Calculated properties

| compound | symmetry | theory | ρ_calc [g cm⁻³] | E_hull (compound itself excluded from the hull) [meV per atom] | DOS(EF) [per eV per atom] |
|---|---|---|---|---|---|
| V2Au3N | P-3m1 | DFT-PBEsol | 14.35 | 27 | 0.48 |